Computed values

Task: estimate the RPBE on r2SCAN+rVV10 geometries result for a short-circuited Mo(110)/ZrO2(001)/Mo(110) capacitor with a polar Pca2_1 film (8 cation planes thick, bcc Mo strained to fit the film, abrupt single-domain model, polarization counted from cubic fluorite, with 1/2 F added for each outermost cation at its top interface, polarized toward the top interface) (remark: not checked against measurements; includes any change in the interface's reconstruction).
Answer: energy change from the stoichiometric interface (relative to F2 at 0 K, uncorrected) -3.68 eV per F added

Task: estimate the PBEsol on r2SCAN+rVV10 geometries result for an orthorhombic (Pca2_1) ZrO2(001) ferroelectric capacitor with Ti-terminated TiN(111) electrodes at zero bias (8 cation planes thick, rock-salt TiN strained to fit the film, abrupt single-domain model, polarization counted from cubic fluorite, with 1/2 F added for each outermost cation at its top interface, polarized toward the top interface) (remark: not checked against measurements; includes any change in the interface's reconstruction).
Answer: energy change from the stoichiometric interface (relative to F2 at 0 K, uncorrected) -4.55 eV per F added